## rock-salt titanium(IV) carbide (001), slab thickness = 8.6 Å
DFT (PBE) results
surface energy γ: 1.71 J m-2
measured: TiC (Fm-3m): mean surface energy 1.19 J/m² (polycrystal)

## yttrium monoaluminate in R32
DFT (PBEsol) results
effective mass of electrons: 0.48 mₑ

## Pb3 S5 Sn2 (010) in C2/m, slab thickness = 8.4 Å
DFT (PBEsol) results
remark: doubtful: it includes the strain energy of another functional's geometry
surface energy γ: 0.33 J m-2

## TiSnS3Se in P3m1
PBE+D3(BJ) results
unit cell dimension a: 3.578 angstrom
c-axis lattice parameter: 11.55 angstrom